First-principles data

When MnNiPdSe6 in P312, No. 149 is calculated with MGGAC (remark: not the ground state), the net spin moment is 0.37 Bohr magnetons per atom.
We ran WC on A15 V3Al and found that its net spin moment is 0.00 Bohr magnetons per atom.
We ran r²SCAN+rVV10 on MnRh2Ga in Fm-3m, No. 225 and found that its net spin moment is 1.08 Bohr magnetons per atom.
When FeCo2Pt in P4/mmm is calculated with PBEsol, the net spin moment is 1.60 Bohr magnetons per atom.
When NdCuP2 in I-4m2, No. 119 is calculated with PBEsol+SOC, the net spin moment is 0.79 Bohr magnetons per atom.
When CsCl-type NiMn (ε_[111] = +1.5%, uniaxial) is calculated with LDA, the net spin moment is 2.15 Bohr magnetons per atom.
We ran WC on VPd2Au in Fmmm, No. 69 and found that its net spin moment is 0.00 Bohr magnetons per atom.
When TiMn2Ga in Fm-3m, No. 225 (biaxially strained by +1.2% in the (001) plane) is calculated with MGGAC (remark: doubtful), the net spin moment is 1.28 Bohr magnetons per atom.
When B2 CoSi (ε_biax = -2.25% in the (001) plane, all other strains zero) is calculated with rSCAN, the net spin moment is 0.40 Bohr magnetons per atom.
When KCoO2 in P4/nmm (-1% biaxial strain in the (001) plane) is calculated with HSE06 (remark: not the ground state), the net spin moment is 1.00 Bohr magnetons per atom.
We ran r2SCAN on Cs2PuBr6 in P-3m1, No. 164 and found that its net spin moment is 0.44 Bohr magnetons per atom.
We ran r2SCAN on Nd2BiO2 in I4/mmm, No. 139 and found that its net spin moment is 1.26 Bohr magnetons per atom.